formula & symmetry & theory & magnetic moment per atom [Bohr magnetons per atom] \\
\hline
ε-VO(PO$_{4}$) & Cc, monoclinic & DFT-r2SCAN & 0.00 \\
trigonal HgCd$_{2}$Se$_{2}$S & P3m1, trigonal & DFT-HSE06 & 0.00 \\